1. reaction WH2Cp2(g) + 10 H2O(g) → W(s) + 10 CO(g) + 16 H2(g): ωB97M-V with measured sublimation enthalpies (remark: this method missed its lab check) reaction enthalpy at 298 K 10.94 eV
2. the reaction 2 Ni(PF3)4(g) + 3 Al(C2H5)3(g) → Ni2Al3(s) + 8 PF3(g) + 9 C2H4(g) + 9/2 H2(g): ωB97M(2) with measured sublimation enthalpies and rev-vdW-DF2's formation energy of the solid (remark: the same calculation in ωB97M-V missed its lab check) reaction enthalpy at 298 K 11.90 eV